DFT results

- Sc3AlN4 in Pm-3m: MACE-MPA-0+D3(BJ) (machine-learned potential) highest Γ-point phonon frequency of the simulation cell 533.2 cm^-1
- InAlSe2, sheet: PET-OMat-S (machine-learned potential) highest Γ-point phonon frequency of the simulation cell 379.6 cm^-1
- AlGaP2 in P-4m2: PBE+D3 highest Γ-point phonon frequency of the simulation cell 433.0 cm^-1, ΔE_mix vs. F-43m AlP and F-43m GaP 3.059 meV per atom
- NaLi3F4 in Pm-3m: DFT (r2SCAN) highest Γ-point phonon frequency of the simulation cell 490.5 cm^-1, ΔE_mix vs. Fm-3m LiF and Fm-3m NaF 73.75 meV per atom
- ScTaPb2Ge2 in C2: PET-OMAD-S (machine-learned potential) highest Γ-point phonon frequency of the simulation cell 254.8 cm^-1
- TiGe2O6 in C222: rigid-ion Morse (force field) highest Γ-point phonon frequency of the simulation cell 1038 cm^-1
- Na2LiBi3S6 in C2/m: DFT (r2SCAN) highest Γ-point phonon frequency of the simulation cell 260.0 cm^-1
- SnGeTi2O8 in P3: SevenNet-0 (machine-learned potential) highest Γ-point phonon frequency of the simulation cell 1004 cm^-1
- NaCl-type ScP: DFT (LDA) highest Γ-point phonon frequency of the simulation cell 341.0 cm^-1
- Na2LiN3O6 in Imm2: SevenNet-l3i5 (machine-learned potential) highest Γ-point phonon frequency of the simulation cell 1324 cm^-1
- Ba4SrCdO6 in Pmmm: SevenNet-l3i5 (machine-learned potential) highest Γ-point phonon frequency of the simulation cell 407.1 cm^-1
- Cd2ZnS3 in C2: Stillinger-Weber (force field) highest Γ-point phonon frequency of the simulation cell 444.1 cm^-1
- BaSrNiWO6 in F-43m: DFT (PBEsol) highest Γ-point phonon frequency of the simulation cell 812.7 cm^-1, largest local spin magnetic moment μ_spin 1.577 μ_B
- SiGe7 in P-43m: GFN1-xTB (tight binding) highest Γ-point phonon frequency of the simulation cell 305.4 cm^-1, mixing enthalpy (reference states: Si and Ge, both in space group Fd-3m) -19.14 meV per atom
- BaCaRe2H18 in P-3m1: PET-OMAD-S (machine-learned potential) highest Γ-point phonon frequency of the simulation cell 2230 cm^-1
- Cs4HfZrI8Br4 in C2/m: PET-OMat-S+D3(BJ) (machine-learned potential) highest Γ-point phonon frequency of the simulation cell 230.8 cm^-1, ΔE_mix vs. R-3m Cs4HfZrI12 and R-3m Cs4HfZrBr12 4.261 meV per atom
- NaNbO3 in C2/c: DFT (r2SCAN) highest Γ-point phonon frequency of the simulation cell 789.0 cm^-1
- Sn3GeO8 in P2: DFT (PBEsol) highest Γ-point phonon frequency of the simulation cell 730.1 cm^-1, ΔE_mix vs. Pbcn SnO2 and Pbcn GeO2 20.04 meV per atom
- Mg4Ag3Au in Im-3m: EAM (force field) highest Γ-point phonon frequency of the simulation cell 268.9 cm^-1, ΔE_mix vs. Pm-3m MgAu and Pm-3m MgAg 3.042 meV per atom
- Rb2Tl2BrCl5 in I4mm: MACE-MPA-0 (machine-learned potential) highest Γ-point phonon frequency of the simulation cell 235.7 cm^-1
- Ge3SnSi2N8 in R-3m: DFT (r2SCAN) highest Γ-point phonon frequency of the simulation cell 864.0 cm^-1, ΔE_mix vs. R-3m Ge3Si3N8 and R-3m Ge3Sn3N8 81.70 meV per atom
- Be4SeS3 in P-43m: DFT (PBE) highest Γ-point phonon frequency of the simulation cell 647.5 cm^-1, ΔE_mix vs. F-43m BeSe and F-43m BeS 12.36 meV per atom
- Al3GaAs4 in P-43m: GFN1-xTB (tight binding) highest Γ-point phonon frequency of the simulation cell 340.0 cm^-1
- Tl4In4I3ClBr4 in I4mm: MACE-MPA-0 (machine-learned potential) highest Γ-point phonon frequency of the simulation cell 102.1 cm^-1